Simulation summary

Calculations on the (010) surface of Ti4CuSi4 [C2/m] (5.4 Å film) with SG4 yield a workfunction of 4.02 eV.
Calculations on the (11$\bar{2}$0) surface plane of LaFeO$_3$ [R$\bar{3}$c, #167] (5.4 Å slab) with HSE06 yield a maximum site-projected spin moment of 3.961 μ_B.
Calculations on Co substituting for Cu in PtCuTe4 [P2/m] (1 in 8) with HSE06 yield a D(E) averaged from about 0.4 eV below to about 0.4 eV above E$_F$ of 0.364 states/eV per atom.
Calculations on RbKCa$_2$Sb$_2$ [P4mm, #99] with AK13 (remark: doubtful) yield a CBM effective mass of 2.39 m0.